Compound, Space group, Functional, Remark, Mixing enthalpy with respect to P-4m2 BeMgSe2 and P-4m2 BeCdSe2 [meV/atom]
beryllium magnesium cadmium selenide Be3MgCd2Se6, C2, HSE06, doubtful: it includes the strain energy of another functional's geometry, -0.740